Computed values

* Ni: DFT (PBE) bulk modulus 202 GPa [observed: bulk modulus = 188 GPa (fcc, 0 K)]
* Pt4Ni4Pd3Si5 (Pm), +2.25% shear strain between [010] and [001]: PET-OMat-S (machine-learned potential) energy relative to the unstrained cell 1.430 meV/atom, shear stress 1.443 GPa
* tetragonal Ga2InP3 (I-4m2): HSE06@PBE calculated smallest direct gap 2.059 eV
* C, freestanding sheet, -1% in-plane biaxial strain: TPSS work function 4.05 eV
* SnPb2Se2Te (P-3m1): DFT (PBE) formation energy -0.46 eV/atom
* Lu2O3 (R-3c): DFT (PBEsol) electron effective mass 0.38 m_e
* trigonal PdNa2C2 (P-3m1): DFT (PBEsol) (remark: doubtful) hole mass (harmonic mean over directions) 0.740 m_e
* hexagonal CrTiP (P-62m), at p = 15 GPa: r2SCAN meta-GGA calculated band gap 0.00 eV
* tetragonal NbHfC2 (P4/mmm), (001) in-plane biaxial strain of +4.5%: DFT (PBE) volume 12.6 Å³/atom
* orthorhombic W7Ta (Cmmm): r2SCAN meta-GGA formation energy -0.03 eV/atom
* tetragonal Cu4Nb2TiTa (P4mm): AM05 density of states within about 0.2 eV of the Fermi level 0.771 states/eV per atom
* trigonal Al3AsBi2 (P3m1), same cell size and shape as Al3AsSb2: PET-OMat-S (machine-learned potential) lowest optical phonon at the zone centre (negative if imaginary) 28.10 cm⁻¹
* trigonal SnCd5S5Se (P3m1), at p = 0.5 GPa: DFT (PBE) electron effective mass 0.23 m_e
* monoclinic NbZr4HfN6 (Cm), (001) in-plane biaxial strain of +1.5%: PET-MAD-S 1.6 (machine-learned potential) volume 12.1 Å³/atom
* monoclinic PdPt3Ge2Si2 (Pm): DFT (PBEsol) lattice constant a 5.699 Å, lattice constant b 3.595 Å, lattice constant c 6.022 Å, density 12.02 g/cm³, mean distance to the nearest neighbour 2.452 Å, β of the conventional cell 90.07 °
* cubic Au8Ca3 (Im-3m), at p = 4.5 GPa: DFT (PBEsol) density of states within about 0.4 eV of the Fermi level 0.410 states/eV per atom